According to r2SCAN, a neutral Rh vacancy in MgLaRh4 [F-43m] (24-atom cell) has a mean radial displacement of the defect's first coordination shell (positive outward) of 0.037 angstrom and a maximum displacement of a host atom from its unrelaxed position of 0.168 angstrom.